First-principles data

When Mo diffusion in bulk bcc W is calculated with r²SCAN (remark: this method missed its lab check), the Q (formation + migration) is 5.43 eV.
When boundary diffusion of P in hcp Ru along the (11-21)[1-100] symmetric tilt boundary is calculated with RPBE (remark: the same calculation in r2SCAN missed its lab check), the diffusion activation energy along [1-100], including any defect formation is 2.78 eV, the diffusion activation energy along [11-2-6], including any defect formation is 2.83 eV, the activation energy in the easiest direction minus the bulk value is -0.58 eV and the activation energy of the triple product sδD_gb minus that of bulk diffusion (easiest direction) is -1.68 eV.
When Mg diffusion along the coincidence interface of Cu(111) with O-terminated α-quartz SiO2(0001) (matched at 4:1 surface cells, rotated by 0°, SiO2 strained by 2.8% and 2.8%) is calculated with r²SCAN (remark: this method missed its lab check; an idealized interface; the defect probably lies lower away from the interface; may depend on the cell's width), the diffusion activation energy along [1-21], including any defect formation is 2.01 eV, the activation energy in the easiest direction minus the bulk value is -0.11 eV and the activation energy of the triple product sδD_gb minus that of bulk diffusion (easiest direction) is -3.26 eV.
We ran GGA-PBEsol on intragranular diffusion of Al in bulk Mo (remark: the same calculation in r2SCAN missed its lab check) and found that its Q (formation + migration) is 4.27 eV.
We ran RPBE on O transport along the Σ5 (001) twist grain boundary in fcc Cu (remark: the same calculation in r2SCAN missed its lab check) and found that its diffusion activation energy along [310], including any defect formation is 0.22 eV, its diffusion activation energy along [-130], including any defect formation is 0.21 eV, its activation energy in the easiest direction minus the bulk value is -0.25 eV and its activation energy of the triple product sδD_gb minus that of bulk diffusion (easiest direction) is -0.97 eV.
When Pt diffusion along the Σ5 (310)[001] symmetric tilt grain boundary in fcc Rh is calculated with GGA-PBEsol (remark: the same calculation in r2SCAN missed its lab check), the diffusion activation energy along [1-30], including any defect formation is 1.78 eV.